monoclinic InAl4GaSe5S (No. 8) | HSE06+D3(BJ) (remark: doubtful: it includes the strain energy of another functional's geometry) | energy of mixing from InGa5Se5S and InAl5Se5S in the Cm structure -8.449 meV/atom